bare AlN(10-10), surface Al atom (bonded to 3 N; 2.8 Å below the adsorbate-free surface's top heavy atom) beside intact adsorbed BF3, coverage 1.08 per nm² by r2SCAN ΔSCF on r2SCAN+rVV10 geometries (remark: its lab check passed, but had no case like this; its calibration, in a metal, may not carry over; at best metastable, as a reacted form is lower; a bond of the surface opens) -> BE(Al 2p3/2) relative to E_vac of the surface prior to adsorption (single-line experimental calibration) 78.60 eV
the aqueous cleavage of the Si-O bond of Si(OH)3-OSi(OH)3 (a cluster model of SiO2) by HF, 6 further explicit waters, etchant at 1 mol/L, associative path by ωB97M-V/SMD//B3LYP-D4 (remark: this method missed its lab check) -> electronic energy of the pre-reaction complex with respect to the separated reactants -79.3 kJ/mol, electronic energy ΔE of the first TS (formation of the silicon-fluorine bond) with the isolated reactants as zero -49.8 kJ/mol, ΔE_elec of the first intermediate (adduct) vs. separated reactants -66.5 kJ/mol, TS2 electronic energy (H transfer, vs. free reactants) -56.1 kJ/mol, E_elec rel. to isolated reactants (2nd intermediate, adduct) -60.6 kJ/mol, electronic energy of TS3 (Si-O bond cleavage) relative to the separated reactants -54.3 kJ/mol
In-Ga-Zn oxide (amorphous, 1:3:2 metal atomic ratio), In atom (with a share of the trapped electrons; neighbours O at 2.15, 2.16 and 2.35 Å; nearest metal Ga at 2.74 Å; 1.79 Å from the defect) at an O vacancy (charge 0; the missing O was bonded to 1 In and 2 Ga; nearest metals Ga at 1.8 Å, In at 1.8 Å, Ga at 2.8 Å, Ga at 3.3 Å and Zn at 3.3 Å) by LAK on r2SCAN geometries (remark: such values missed their lab check, which had only other elements; a learned potential made the glass) -> C_Q(¹¹⁵In) 307 MHz, quadrupole asymmetry parameter η 0.75
In-Ga-Zn oxide (amorphous, 10:1:1 metal atomic ratio), O atom (bonded to 3 In and 1 Ga; 2.85 Å from the defect) at interstitial H (charge -1; as a hydroxyl; nearest metals In at 2.5 Å, In at 2.7 Å, In at 2.8 Å, Ga at 2.8 Å and Ga at 2.9 Å) by LAK on r2SCAN geometries (remark: such values missed their lab check; a learned potential made the glass; it may ionize in a larger cell; metals trap two of the electrons, and in HSE06 such forms are almost never as stable as charge +1) -> ¹⁷O quadrupole coupling constant (C_Q) 4.44 MHz
cubic scandium oxide, hydrogen–vacancy complex (H_i–Vac_Sc), charge state -2, C1 symmetry by HSE06 at r2SCAN's lattice -> length of the defect's H-O bond 0.979 Å, H···O distance from the defect H atom to the nearest acceptor it points toward 1.947 Å
H2 dissociation (H2* → 2 H*) on Ir(211) with 1.8 preadsorbed CH2CHCH2 per nm², periodic surface cell of 1.09 square nanometres by optB88-vdW//rev-vdW-DF2 (remark: the same calculation in rev-vdW-DF2 missed its lab check on clean surfaces' barriers; the saddle is mainly another motion than the bond's breaking) -> reverse reaction barrier with respect to separately adsorbed products 1.54 eV, transition-state energy relative to the gas-phase reactant 0.12 eV
Cl* on Rh(100) by detailed balance with unit sticking on r2SCAN+rVV10//rev-vdW-DF2 (remark: the same calculation in rev-vdW-DF2 missed its lab check on binding energies) -> log10 of the thermal desorption rate constant k_des in s⁻¹ at 200 °C -28.7, log10 of the thermal desorption rate constant k_des in s⁻¹ at 300 °C -21.2, log10 of the thermal desorption rate constant k_des in s⁻¹ at 400 °C -15.9
monoclinic hafnium oxide, tantalum–barium complex (Ta_Hf–Ba_Hf), charge -2, spin 1/2, about C1 symmetry, nucleus: O with 1 Hf at 1.99 Å, 1 Ta at 1.99 Å and 1 Ba at 2.55 Å, 1.99 Å from the atom with the most spin by DD-PBE0 on HSE06 geometries -> ¹⁷O A_iso 5.24 MHz, anisotropic ¹⁷O hyperfine coupling constant b (A∥ = a + 2b) -3.84 MHz, ¹⁷O quadrupolar coupling constant C_Q -2.20 MHz, Voronoi atomic spin population ρ 0.042 electrons
near-interfacial O_i defect in an a-HfO2/a-In2O3 stack, 5.0 Å from interface 2 in a-In2O3, coordinated by 2 In and 1 O in the +2 charge state and by 3 In in the -2 charge state by DFT (r2SCAN) (remark: one site in one model; a metastable level in HSE06; the glass itself may hold the carrier; includes a wider rearrangement of the stack; the defect moves or rebonds away from this site; not converged with the cell's size; its depth differs with its charge; the same calculation in HSE06 missed its lab check) -> defect level (+1/0) above E_V of a-In2O3 0.36 eV
Ho:ZrO2 in the antipolar Pbca phase, 6.25 cation% Ho, with compensating V_O on 1.56% of O sites, fully relaxed, single Zr30Ho2O63 SQS by HSE06 on r2SCAN+rVV10 geometries (remark: not checked against measurements) -> total energy difference with respect to the polar Pca2_1 polymorph -2.8 meV per formula unit
a-Al2O3/a-SiO2 stack, O atom (bonded to 3 Al at 1.78 to 1.84 Å; 2.5 Å from the defect's centre; 5.3 Å into the amorphous Al2O3 from the interface) at an O vacancy (charge 0; 5.2 Å into the amorphous Al2O3 from the interface) in a stack by HSE06 ΔSCF (remark: atoms' shifts narrowly missed their lab check; one small model of the interface) -> O 1s core-level shift relative to the same atom in the defect-free structure -0.31 eV
reaction HfCpCl2* → HfCpCl* + Cl* on Si-terminated HfSi(210) (axes b < c < a) by harmonic transition-state theory on RPBE//rev-vdW-DF2 -> log10(k_f/s⁻¹) at 200 °C 4.7, log10(k_f/s⁻¹) at 300 °C 6.0, log10(k_f/s⁻¹) at 400 °C 7.0
α-quartz SiO2 in P3221, Mg on Si's site next to Mg on Si's site, in its lowest form at each charge by hybrid DFT (HSE06) (remark: the supercell may bias an open shell's anisotropy; depends on the cell's size; it may have changed its form; not checked against measurements) -> (-1/-2) charge transition level above the VBM at -2% biaxial strain in the (001) plane 3.949 eV, (-1/-2) charge transition level above the VBM at -1% strain under uniaxial stress along [100], most favorable defect orientation 4.110 eV
clean (110) surface of In0.5Ga0.5As, surface Ga atom (bonded to 3 As, and to Cl of the adsorbate; 0.6 Å below the adsorbate-free surface's top heavy atom) beside intact adsorbed HfCl4, adsorbed at an areal density of 0.69/nm² by PBEsol ΔSCF on r2SCAN+rVV10 geometries (remark: its lab check passed, but had no case like this; the alloy is an ordered stand-in) -> Ga 2p3/2 BE shift from the substrate signal 0.04 eV
CoCl2(10-14), ligand transfer Cl* + H(Me2amd) → Me2amd* + HCl (Me2amd = N,N'-dimethylacetamidinate), which hands Me2amd to a top Co atom (originally bonded to 5 Cl), 1.49 nm² cell by r2SCAN+rVV10 -> zero-point correction to the adsorption energy before reaction 0.06 eV
gaseous Ga(NH2)(NHtBu)2, name: amidobis(tert-butylamido)gallium by B2GP-PLYP-D3(BJ)//ωB97X-D3(BJ) (remark: not checked against measurements) -> ionization energy (adiabatic) 7.58 eV
clean β-Si3N4(0001) slab, N atom (in C10H29N5Ta; bonded to 2 C and Ta, and to Si of the surface; N-C 1.48 to 1.49 Å, N-Ta 2.58 Å, N-surface Si 1.80 Å) of reacted Ta(NMe2)5 (split into C8H23N4Ta (on N and Si), H (on N) and C2H6N (on Si)), adsorbed at an areal density of 0.67/nm² by r2SCAN on r2SCAN+rVV10 geometries (remark: the surface is metastable, as it has a lower form; other products may be lower) -> Q_Bader of N (ground state) -1.48 e, q_Bader(N) with the core hole (hole charge included) -1.31 e, gain in QTAIM electron population of the adsorbate due to the core hole (exaggerates the charge transfer) 0.20
rutile SnO2 in P42/mnm, Pd on Sn's site, net spin 1 μB at charge +1 and 0 μB at charge 0 by hybrid DFT (HSE06) (remark: such energies were too low in their lab check) -> vertical emission energy for radiative electron capture at charge state +1 1.64 eV, Franck-Condon photoionization energy for hole release from charge +1 1.22 eV
rhombohedral LaAlO3 in R-3c, Sr on La's site next to Sr on La's site, in its lowest form at each charge by hybrid DFT (HSE06) (remark: rough, as the host's stress is far from linear; the pair may not be bound; not checked against measurements) -> variation in defect formation energy with Fermi level at the top of the valence band, charge state -2, isotropic volume change of -1.5% 19 meV, variation in defect formation energy with Fermi level at the top of the valence band, charge state -2, isotropic volume change of +1.5% -24 meV, change in defect formation energy at +2% biaxial strain in the (001) plane for charge state -2, with the Fermi level at the VBM -174 meV, formation energy at -1% strain under [100] uniaxial stress relative to the unstrained crystal, charge state -2, energetically most favourable orientation, Fermi level at the valence band maximum -162 meV, formation energy at +1% strain under [100] uniaxial stress relative to the unstrained crystal, charge state -2, energetically most favourable orientation, Fermi level at the valence band maximum -65 meV
dinickel silicide (Ni2Si) in #62, silicon-site antimony (Sb_Si) by optB86b-vdW on r2SCAN geometries (remark: not checked against measurements) -> solution energy of Sb relative to bulk Sb and bulk Si 2.05 eV
fluorinated wurtzite ZnO(10-10), with 11.9 F per nm², surface Zn atom (bonded to 2 O and F, and to Cl of the adsorbate; 1.2 Å below the adsorbate-free surface's top heavy atom) beside reacted SiH2Cl2 (split into ClFH2Si (with F from the slab, with no bond to the surface) and Cl (on Zn)), coverage 0.75 per nm² by r2SCAN+rVV10 (remark: the surface is metastable, as it has a lower form; other products may be lower) -> shortest Zn–O bond length 1.90 Å, longest Zn-O bond distance 2.08 Å, d_Zn-F 1.96 Å, Zn(surface)-Cl(adsorbate) bond distance 2.30 Å
an extra P atom in amorphous Ti47N33O20, relaxed from the largest voids, mean over sites by RPBE on r2SCAN geometries (remark: the same calculation in r2SCAN missed its lab check; a learned potential made the glass; the glass settled further at some sites; some hops don't start from their lowest state; single hops understate the barrier to diffusion) -> migration barrier of the lowest-energy single hop, relative to its starting site 1.54 eV, solution energy at the saddle point of the lowest-barrier hop, relative to bulk P 1.63 eV
bond-breaking step CH3CH2OH* → CH3CHOH* + hydrogen adatom on ruthenium (0001) with a preadsorbed CH2CHCHCH2 density of 2.0 nm⁻², periodic surface cell of 1.02 square nanometres by rev-vdW-DF2 (remark: this method missed its lab check on clean surfaces' barriers; it binds differently on the clean surface) -> transition-state destabilisation relative to the clean surface, both energies referenced to the gas (positive = less stable) 0.31 eV
hafnon (hafnium silicate), Be_i migration, path: the lowest for long-range travel along one line, charge +2 by DFT (PBEsol) (remark: not checked against measurements) -> diffusion barrier 0.33 eV, pressure derivative of the migration barrier, dE_m/dP 0.5 Å³, dE_m/dε for in-plane biaxial strain, (001) plane (ε > 0 in tension) -25 meV/%, lower limit over orientations of the slope of hopping barrier versus tensile strain, uniaxial loading along [100] -19 meV/%, maximum strain derivative of the migration barrier over orientations, uniaxial stress along [100] (tensile strain positive) -5 meV/%
RuSi in Pm-3m, Nb migration by the vacancy mechanism, on Ru's site, paired with a vacancy of Ru, rich limits set by the pure elements or spontaneous vacancies, ignoring other compounds by optB86b-vdW on r2SCAN geometries (remark: the same calculation in r2SCAN missed its lab check; may not be converged with the cell's size; an upper bound; diffusion in real samples may be far faster) -> diffusion activation energy at the equilibrium vacancy concentration under Ru-rich conditions 4.54 eV, diffusion activation energy at the equilibrium vacancy concentration under Si-rich conditions 3.94 eV
reaction H2* + Cl* → HCl* + H* on Al-terminated RuAl(100) precovered with 5.6 Cl per nm², periodic surface cell of 1.07 square nanometres by optB88-vdW//rev-vdW-DF2 (remark: not checked against measurements; an adsorbed state may be short-lived; the search may have missed a lower arrangement of the layer) -> reaction energy E_rxn, non-interacting separate adsorbates 0.67 eV
Al3Zr in I4/mmm, free-standing 1.22 nm thick (101) film, D023 structure, 25 atomic layers, both faces Al-terminated and cut 0.49 Å above the next Al layer, 300 K, current along [1-1-1] by PBEsol on rescaled r2SCAN geometries (remark: not checked against measurements) -> ballistic Landauer conductance per unit width at μ − E_F = -0.2 eV 4.56 G₀/nm, ballistic Landauer conductance per unit width at μ − E_F = -0.1 eV 4.57 G₀/nm, ballistic Landauer conductance per unit width at μ − E_F = +0.1 eV 4.12 G₀/nm, ballistic Landauer conductance per unit width at μ − E_F = +0.2 eV 3.96 G₀/nm
titanium trialuminide (TiAl3) in #139, one He atom captured by the Ti monovacancy, helium with 12 Al in its first coordination shell by RPBE on rescaled r2SCAN geometries (remark: not checked against measurements) -> interstitial He–vacancy binding energy without zero-point correction (positive = attractive) 2.48 eV, energy released when the vacancy captures an interstitial He atom (positive if exothermic, with r²SCAN zero-point correction) 2.51 eV
AlN with dual cation substitution by Be (4.17%) and Ge (4.17%) in the layered-hexagonal (h-BN-type) phase, layers held planar, fully relaxed, single Al44Be2Ge2N48 SQS by DFT (LDA) (remark: not checked against measurements) -> a-axis length 3.258 Å, c 4.135 Å
germanium (Ge), carbon–vacancy pair (Vac_Ge–C_Ge), at the measured lattice, charge -3, spin 1/2, about Cs symmetry, nucleus: Ge with 4 Ge at 2.45 Å, 6.43 Å from the atom with the most spin, mean of 3 alike by DD-PBE0 on HSE06 geometries (remark: the isotropic part lacks core polarization) -> isotropic hyperfine coupling A_iso of the ⁷³Ge nucleus -1.27 MHz, anisotropic ⁷³Ge hyperfine coupling constant b (A∥ = a + 2b) -0.69 MHz
alpha-quartz GeO2 in P3121, N on O's site next to N on O's site, charge +1, spin 1/2, about C1 symmetry, nucleus: O with 2 Ge at 1.73 to 1.74 Å, 3.84 Å from the atom with the most spin by hybrid DFT (HSE06) -> ¹⁷O A-tensor eigenvalue of smallest magnitude 0.51 MHz, ¹⁷O HFC principal value A_ii (second largest in magnitude) 0.52 MHz, largest-magnitude principal value of the ¹⁷O hyperfine tensor -8.08 MHz, core-polarisation term of the isotropic ¹⁷O HFCC 2.26 MHz
V_Si near the Si2N2O/Si(001) interface, 3.5 Å on the Si side of interface 2, site bonded to 4 Si atoms by hybrid DFT (HSE06) (remark: one site in one model; one charge is only metastable; includes a wider rearrangement of the stack; its rebonding leaves an atom further out short of a bond; this method missed its lab check) -> optical (vertical) transition level ε_opt(+2→+1) above the valence band edge of Si -0.01 eV, lattice relaxation energy following the vertical +2 → +1 transition 0.31 eV, total mass-weighted displacement, +2/+1 2.5 amu^½ Å